Within PET-OMat-S (machine-learned potential), half-Heusler HfCoBi (space group F-43m) is found to have a bulk modulus of 119 GPa.

Within HSE06@PBE, HZO (HfZrO4) (space group Pmmn) ([100]–[001] shear strain: +4.5%) is found to have a calculated band gap of 6.3 eV.

Within DFT (PBEsol), CsY2CAs (space group P4mm) is found to have a lattice constant a of 4.753 Å, a lattice constant c of 7.438 Å, a density of 3.929 g/cm³ and a mean distance to the nearest neighbour of 2.708 Å.

Within SCAN, CsCl-type CsBr (space group Pm-3m) is found to have a calculated smallest direct gap of 4.949 eV. Measurements on CsBr (Pm-3m) find a band gap of 7.3 eV (CsCl type, mostly low-temperature values).

Within DFT (r2SCAN), scheelite-type silver perrhenate (+3.6% (100) biaxial strain) is found to have a hole mass (harmonic mean over directions) of 2.427 m_e, an energy relative to the unstrained cell of 6.259 meV/atom and a mean in-plane stress, positive in tension of 2.039 GPa.

Within HSE06@PBE, Ba3HfZr2O9 (space group P4/mmm) is found to have a calculated smallest direct gap of 5.335 eV.

PZT 50/50 (Pb2ZrTiO6) (space group P4mm) was studied in DFT (PBE) (remark: doubtful: it includes the strain energy of another functional's geometry), where its energy of formation equals -2.4 eV/atom.

Fe2CuNi5 (space group Pmmm) (+1% biaxial strain in the (001) plane) was studied in DFT (PBE), where its density of states within about 0.2 eV of the Fermi level equals 0.773 states/eV per atom, its spin polarisation near the Fermi level equals -55.24 %, its largest spin moment on one atom equals 2.926 μB, its energy relative to the unstrained cell equals 1.438 meV/atom and its mean in-plane stress, positive in tension equals 2.074 GPa.